Simulation summary

When the O-H pair (O<sub>i</sub>–H<sub>i</sub>) in monoclinic O<sub>2</sub>Zr (charge +1, at a 3-fold site of O, C1 symmetry, atom: the defect's H, with 1 O and 1 Zr as neighbours) is calculated with DFT (r2SCAN), the bond angle O-H-Zr is 67 degrees, the distance H···O (to the nearest acceptor that the O-H faces) is 1.91 Å, the distance O···O (to the nearest acceptor that the O-H faces) is 2.56 Å and the angle O-H···O (to the nearest acceptor that the O-H faces) is 121 degrees.